Calculated properties

DFT-PBEsol predicts that the (010) surface plane of Ba2CuO3 (Immm, orthorhombic) (4.1 Å film) has a surface energy σ of 0.71 J m⁻².